| Compound | Space group | Theory | Remark | Surface energy per unit area [J/m^2] |
|---|---|---|---|---|
| Sr$_9$HO$_8$ (001) | I4/mmm | r²SCAN+rVV10 | - | 0.47 |
| V$_2$ReH (101) | I$\bar{4}$m2 | r2SCAN | - | 3.00 |
| HfTeSe (0001) | P6$_3$mc | r²SCAN+rVV10 | - | 0.15 |
| ordered CdSbAs$_{0.25}$P$_{0.75}$ (11$\bar{4}$) | C2 | r2SCAN | may be polar | 0.48 |